Task: estimate the DD-PBE0 result for F on O's site in amorphous InGaZnO4 (cooled at 3 K/ps) (at an O site originally bonded to Zn at 1.97 Å, In at 2.10 Å, In at 2.27 Å, In at 2.45 Å) (remark: a learned potential made the glass; not checked against measurements; one site in one model).
Answer: Fermi level, counted upwards from the conduction band minimum, at which the ion takes two electrons and parts into a neutral O vacancy and a distant ion (charge +1) 0.37 eV